{"formula": "reaction BiBr₃(g) + e⁻ → BiBr₂⁺(g) + Br(g) + 2e⁻", "xc": "ωB97M-V//ωB97X-D3(BJ)", "remark": "not checked against measurements", "thermodynamic threshold (T = 0 K) [eV]": 10.58}
{"formula": "SiFCl + I⁻ channel of DEA to gaseous SiFClI", "xc": "CCSD(T)//ωB97X-D3(BJ)", "remark": "not checked against measurements", "thermodynamic threshold (T = 0 K) [eV]": -1.74}
{"formula": "dipolar dissociation (DD) channel e⁻ + SiH₃(CF₃) → [CF₃]⁻ + [SiH₃]⁺ + e⁻ (gas phase)", "xc": "ωB97M-V//ωB97X-D3(BJ)", "remark": "not checked against measurements", "thermodynamic threshold (T = 0 K) [eV]": 9.86}
{"formula": "gas-phase ion-pair formation e⁻ + HfH(vinyl)3 → Hf(vinyl)3⁺ + H⁻ + e⁻", "xc": "r2SCAN-D4//ωB97X-D3(BJ)", "remark": "not checked against measurements", "thermodynamic threshold (T = 0 K) [eV]": 8.22}
{"formula": "gas-phase dissociative electron attachment e⁻ + Si(SiMe3)Cl3 → SiCl3 + SiMe3⁻", "xc": "PBE0-D3(BJ)//ωB97X-D3(BJ)", "remark": "not checked against measurements", "thermodynamic threshold (T = 0 K) [eV]": 2.76}
{"formula": "gas-phase ion-pair formation e⁻ + ScMe2 → ScMe⁺ + CH3⁻ + e⁻", "xc": "r2SCAN-D4//ωB97X-D3(BJ)", "remark": "not checked against measurements", "thermodynamic threshold (T = 0 K) [eV]": 8.76}
{"formula": "ZrO + H⁻ channel of DEA to gaseous Zr(O)H", "xc": "r2SCAN-D4//ωB97X-D3(BJ)", "remark": "not checked against measurements; a ground state's spin is unsure", "thermodynamic threshold (T = 0 K) [eV]": 2.13}
{"formula": "reaction PtO₃(g) + e⁻ → PtO₂⁻(g) + O(g)", "xc": "PBE0-D3(BJ)//ωB97X-D3(BJ)", "remark": "not checked against measurements", "thermodynamic threshold (T = 0 K) [eV]": -0.23}
{"formula": "gas-phase dissociative electron attachment e⁻ + GeCl2(OEt) → GeCl2⁻ + OEt", "xc": "ωB97M-V//ωB97X-D3(BJ)", "remark": "not checked against measurements; a structure keeps a stray imaginary mode", "thermodynamic threshold (T = 0 K) [eV]": 0.17}
{"formula": "reaction TeCl₄(g) + e⁻ → TeCl₃⁺(g) + Cl(g) + 2e⁻", "xc": "r2SCAN-D4//ωB97X-D3(BJ)", "remark": "not checked against measurements", "thermodynamic threshold (T = 0 K) [eV]": 10.40}
{"formula": "I⁺ fragment ion production via e⁻ + CClI₂ → CClI + I⁺ + 2e⁻ in the gas phase", "xc": "ωB97M-V//ωB97X-D3(BJ)", "remark": "not checked against measurements", "thermodynamic threshold (T = 0 K) [eV]": 12.03}
{"formula": "gas-phase dissociative electron attachment e⁻ + GaCl3(PMe3) → GaCl2(PMe3)⁻ + Cl", "xc": "ωB97M-V//ωB97X-D3(BJ)", "remark": "not checked against measurements", "thermodynamic threshold (T = 0 K) [eV]": 2.23}
{"formula": "gas-phase dissociative electron attachment e⁻ + MeCH=NH → HCNH⁻ + CH3", "case": "parent molecule: ethanimine", "xc": "PBE0-D3(BJ)//ωB97X-D3(BJ)", "remark": "not checked against measurements", "thermodynamic threshold (T = 0 K) [eV]": 3.53}
{"formula": "the gas-phase dissociative electron attachment e⁻ + SnCpCl3 → SnCpCl2 + Cl⁻", "xc": "r2SCAN-D4//ωB97X-D3(BJ)", "remark": "not checked against measurements", "thermodynamic threshold (T = 0 K) [eV]": -0.09}
{"formula": "electron-impact ion-pair formation from gas-phase GeHF₂Cl giving GeF₂Cl⁺ and H⁻", "xc": "B2GP-PLYP-D3(BJ)//ωB97X-D3(BJ)", "remark": "not checked against measurements", "thermodynamic threshold (T = 0 K) [eV]": 12.33}
{"formula": "gas-phase ion-pair formation e⁻ + ZrCp(NH2) → Zr(NH2)⁺ + Cp⁻ + e⁻", "xc": "PBE0-D3(BJ)//ωB97X-D3(BJ)", "remark": "not checked against measurements", "thermodynamic threshold (T = 0 K) [eV]": 8.81}
{"formula": "the gas-phase dissociative ionization e⁻ + InMe2Et → InMeEt⁺ + CH3 + 2 e⁻", "xc": "CCSD(T)//ωB97X-D3(BJ)", "remark": "not checked against measurements", "thermodynamic threshold (T = 0 K) [eV]": 8.47}
{"formula": "gas-phase dissociative ionization e⁻ + AlMe(NHtBu) → AlMe + NHtBu⁺ (rearranged) + 2 e⁻", "xc": "CCSD(T)//ωB97X-D3(BJ)", "remark": "not checked against measurements", "thermodynamic threshold (T = 0 K) [eV]": 7.74}
{"formula": "the gas-phase ion-pair formation e⁻ + Ru(cod)(CO)2 → Ru(cod)(CO)⁻ + CO⁺ + e⁻", "case": "cod: 1,5-cyclooctadiene", "xc": "ωB97M-V//ωB97X-D3(BJ)", "remark": "not checked against measurements", "thermodynamic threshold (T = 0 K) [eV]": 15.08}
{"formula": "ScBr(NH₂) + Br⁻ channel of DEA to gaseous ScBr₂(NH₂)", "xc": "r2SCAN-D4//ωB97X-D3(BJ)", "remark": "not checked against measurements", "thermodynamic threshold (T = 0 K) [eV]": 1.47}
{"formula": "reaction MoFCl₅(g) + e⁻ → MoCl₅⁺(g) + F(g) + 2e⁻", "xc": "B2GP-PLYP-D3(BJ)//ωB97X-D3(BJ)", "remark": "not checked against measurements", "thermodynamic threshold (T = 0 K) [eV]": 11.87}
{"formula": "process e⁻ + Mo(CO)(PH₃) → Mo(CO)⁻ + PH₃ (DEA, gas phase)", "xc": "PBE0-D3(BJ)//ωB97X-D3(BJ)", "remark": "not checked against measurements; a ground state's spin is unsure; the neutral has a lower form", "thermodynamic threshold (T = 0 K) [eV]": 0.41}
{"formula": "reaction SOF₃(g) + e⁻ → SOF₂⁻(g) + F(g)", "xc": "ωB97M-V//ωB97X-D3(BJ)", "remark": "not checked against measurements", "thermodynamic threshold (T = 0 K) [eV]": -0.19}
{"formula": "the gas-phase ion-pair formation e⁻ + Rh(C2H4) → Rh⁻ + C2H4⁺ + e⁻", "xc": "CCSD(T)//ωB97X-D3(BJ)", "remark": "not checked against measurements; an atom's spin-orbit lowering may be too small", "thermodynamic threshold (T = 0 K) [eV]": 11.12}
{"formula": "gas-phase ion-pair formation e⁻ + SiH3(StBu) → SiH2(StBu)⁺ + H⁻ + e⁻", "xc": "PBE0-D3(BJ)//ωB97X-D3(BJ)", "remark": "not checked against measurements", "thermodynamic threshold (T = 0 K) [eV]": 9.72}
{"formula": "gas-phase dissociative electron attachment e⁻ + AlMe2(hfac) → AlMe2 + hfac⁻", "case": "hfac: hexafluoroacetylacetonato", "xc": "PBE0-D3(BJ)//ωB97X-D3(BJ)", "remark": "not checked against measurements", "thermodynamic threshold (T = 0 K) [eV]": 1.85}
{"formula": "H⁺ fragment ion production via e⁻ + CHFCl₂ → CFCl₂ + H⁺ + 2e⁻ in the gas phase", "xc": "PBE0-D3(BJ)//ωB97X-D3(BJ)", "thermodynamic threshold (T = 0 K) [eV]": 17.56}
{"formula": "reaction MoI₄(g) + e⁻ → MoI₃⁻(g) + I(g)", "xc": "B2GP-PLYP-D3(BJ)//ωB97X-D3(BJ)", "remark": "not checked against measurements", "thermodynamic threshold (T = 0 K) [eV]": -0.15}
{"formula": "gas-phase dissociative ionization e⁻ + GeCl3(OEt) → GeCl2(OEt) + Cl⁺ + 2 e⁻", "xc": "B2GP-PLYP-D3(BJ)//ωB97X-D3(BJ)", "remark": "not checked against measurements", "thermodynamic threshold (T = 0 K) [eV]": 16.76}
{"formula": "process e⁻ + MoF₅(SH) → MoF₅⁻ + SH (DEA, gas phase)", "xc": "B2GP-PLYP-D3(BJ)//ωB97X-D3(BJ)", "remark": "not checked against measurements", "thermodynamic threshold (T = 0 K) [eV]": -1.78}
{"formula": "electron-induced cleavage of a free SnO(OH) molecule into neutral SnO, the OH⁺ fragment ion and 2 outgoing electrons", "xc": "PBE0-D3(BJ)//ωB97X-D3(BJ)", "remark": "not checked against measurements", "thermodynamic threshold (T = 0 K) [eV]": 14.95}
{"formula": "reaction ReF₂(g) + e⁻ → ReF⁺(g) + F(g) + 2e⁻", "xc": "PBE0-D3(BJ)//ωB97X-D3(BJ)", "remark": "not checked against measurements", "thermodynamic threshold (T = 0 K) [eV]": 13.51}